Simulation summary

Within r2SCAN, La2CaTe4 (I-42d) is found to have a density of 6.02 g/cm³, an energy above competing phases of 29 meV/atom and a cohesive energy of 4.59 eV/atom.
Within r2SCAN+rVV10, BaSrLuBiO6 (Pc) is found to have a bulk modulus of 136 GPa.